Q: What does RPBE give for the Σ29 (423)[11-2] symmetric tilt grain boundary in fcc Cu (remark: the same calculation in r2SCAN missed its lab check)?
A: The EGB is 0.783 J/m².

Task: estimate the RPBE result for the Σ39 (111) twist grain boundary in fcc Ir (remark: the same calculation in r2SCAN missed its lab check).
Answer: EGB 0.828 J/m²